First-principles data

1. CH3C(C)CCCH3 adsorbed on Ru(10-11): rev-vdW-DF2 (remark: this method missed its lab check) E_form using CH₄ gas and H₂ gas as references 3.99 eV
2. product complex of the gas-phase ligand exchange Rh(Me-amd)(CO)2 + AlH3 → RhH(CO)2 + AlH2(Me-amd), singlet; Me-amd: N,N'-dimethylacetamidinate: ωB97X-D3(BJ) ΔS(298 K, 1 bar) relative to separated reactants -138.4 J/(mol K), Rh···Al separation in the additional bonding contact between the reactants 2.50 Å, Mayer bond index of the additional Rh–Al bond joining the two reactants 0.49, Rh···H separation in the additional bonding contact between the reactants 1.66 Å, Mayer bond index of the additional Rh–H bond joining the two reactants 0.55, sum of Hirshfeld charges on the atoms of the first reactant 0.04 e
3. Hf(OMe)4 adsorbed on Si(100)-(2×1), with one OH and one H on each dimer, and every OH on the same side of the row, undissociated, 0.85 molecules/nm²: HSE06-D3//r2SCAN+rVV10 (remark: not checked against measurements; counts from the monomer, though the vapour can be largely dimers) adsorbate binding energy Eb (more negative = stronger binding) -1.26 eV
4. Ca-Zr co-doped wurtzite Al₀.₇₅Sc₀.₂₅N with 2.08% Ca and 2.08% Zr on the cation sites, zero stress, one Al₃₄Sc₁₂ZrCaN₄₈ special quasirandom structure (SQS), single-domain: DFT (PBEsol) (remark: the same calculation in r2SCAN+rVV10 missed its lab check) piezoelectric coefficient d33 19.3 pm/V, piezoelectric coefficient d31 -7.2 pm/V, piezoelectric coefficient d15 -3.3 pm/V, clamped-film piezoelectric coefficient d33,f along c 10.84 pm/V